crystal  space group  expt.  theory  enthalpy of formation [eV/atom]
IrTl₃Cl₆  P2₁/c  -  r²SCAN+rVV10  -1.0
Sr3InO  P63/mmc  -  r²SCAN+rVV10  -1.5
OsAlLi₄O₆  C2  -  DFT (r2SCAN)  -2.2
BiNa₂K  Fm3̄m  -  r²SCAN+rVV10  -0.5
PaTbSr₂P₄  P2/m  -  r²SCAN+rVV10  -1.5
PbSeO4  P21/c  formation enthalpy -609.2 kJ/mol (298 K)  DFT (r2SCAN)  -1.0
Pd₆Sr₂P₃  P6̄2m  -  DFT (r2SCAN)  -0.8
C₁₄H₁₂O₆S₃  C2/c  -  r²SCAN+rVV10  -0.3